Compound, Space group, Case, Functional, Remark, Result
Ru2Pt3, R-3m, -, HSE06, -, calculated band gap 0.00 eV
alpha-Zn3P2, -, "selenium atom occupying a zinc lattice site (SeZn) (site 3 of 3), site fraction 1/24", PBEsol, -, substitution energy 1.17 eV
BaSrNi2Zn2Ge4, C222, -, r²SCAN, -, volume 19.4 Å³/atom
BiAlO3, P4mm, "Hg substituting for Al, 1 in 8", PBEsol, -, substitution energy 8.64 eV
Sc2ZrGaN, P4/mmm, "neutral vacant gallium site (VGa), supercell size: 40 atoms", HSE06, -, density of states within about 0.4 eV of the Fermi level 0.430 states/eV per atom
PdPt4Ag3, Amm2, -, PET-OMAD-S (machine-learned potential), -, shear modulus (Hill average) 56.97 GPa; Young's modulus (Hill average) 155.2 GPa; highest zone-centre vibration of the computed cell 201.0 cm⁻¹; energy of mixing from Pt5Ag3 and Pd5Ag3 in the Amm2 structure -7.529 meV/atom; Poisson's ratio (Hill average) 0.362; longitudinal speed of sound in a polycrystal 4.026 km/s
Rh4NiIn5, P4/mmm, -, MACE-MPA-0 (machine-learned potential), -, bulk modulus 137 GPa
ordered Na0.25Li0.75CaTlSn, P-43m, -, HSE06, doubtful: the gap is so narrow that the bands may be inverted, electron effective mass 0.09 m_e
CaScTaIr2, I-4m2, "(100) facet, thickness t = 6.5 Å", HSE06, doubtful: it includes the strain energy of another functional's geometry, surface energy 1.67 J/m2
Sn2O3, R-3, "nanosheet, 1-layer", r²SCAN+rVV10, -, electron effective mass 0.71 m_e
NaGeBiTe3, P3m1, "neutral Bi interstitial, 24-atom cell", r²SCAN, "doubtful: the moment doesn't fit the electron count, so bands are partly filled on this k-mesh", calculated widest gap near the Fermi level 0.414 eV; calculated gap between filled and empty levels 0.000 eV
PuOF, P4/nmm, "(100) facet, thickness t = 9.8 Å", PBEsol, -, mean distance to the nearest neighbour 2.306 Å; distance between the film's outermost nuclei 7.720 Å; shortest distance between two atoms 2.192 Å